First-principles data

a 4-layer stack of WSi2N4 in AbBcBbA CaAbAaC AbBcBbA BcCaCcB stacking (bottom-up stacking notation, uppercase anions) was studied in rev-vdW-DF2 (remark: not checked against measurements), where its mean electrostatic potential at layer 2's atoms minus layer 1's (from the bottom) equals -132.2 mV, its mean electrostatic potential at layer 3's atoms minus layer 2's (from the bottom) equals 136.3 mV and its mean electrostatic potential at layer 4's atoms minus layer 3's (from the bottom) equals 135.6 mV.